Simulation summary

| crystal | symmetry | method | bulk modulus [GPa] |
|---|---|---|---|
| WMnRhIr | Pmmm | r²SCAN | 239 |
| Zr2Zn3Al3 | Pmmm | r²SCAN | 111 |